First-principles data

With r2SCAN+rVV10, we obtain for an F atom (bonded to Zn of the surface) of intact adsorbed ClF3 on bare a-InGaZnO4 (coverage 0.86 per nm²) (remark: one small patch, and a learned potential made the glass; partly dissociated, with a bond stretched by over 18%; at best metastable, as a reacted form is lower) a d(F–Zn_surf) of 1.97 Å and a z − z(top heavy atom of the adsorbate-free surface) of -0.1 Å.